Computed values

When an O atom (bonded to 1 Ga and 2 Zn; 3.90 Å from the defect) at an O vacancy holding one H (charge -1; as H on metal; the missing O was bonded to 3 In and 1 Zn; nearest metals Zn at 1.6 Å, In at 1.9 Å, In at 2.4 Å, In at 2.4 Å and Ga at 3.5 Å) in amorphous InGaZnO4 is calculated with r2SCAN (remark: not checked against measurements; a learned potential made the glass; metals trap two of the electrons, and in HSE06 such forms are almost never as stable as charge +1; without the cell's charged background, about 0.2 eV higher per unit of positive charge; with the core hole its sign may differ), the initial-state O 1s binding energy relative to the average for oxygen in the defect-free film is -0.41 eV and the O 1s binding energy shift in the initial-state approximation, relative to the same atom without the defect is -0.13 eV.